DFT results

crystal & symmetry & theory & nearest-neighbour bond length d(Hf–Zn) [Å] & nearest-neighbour bond length d(Hf–Al) [Å] \\
\hline
Hf6ZnAl2 & P-62m & r2SCAN meta-GGA & 2.70 & 2.90 \\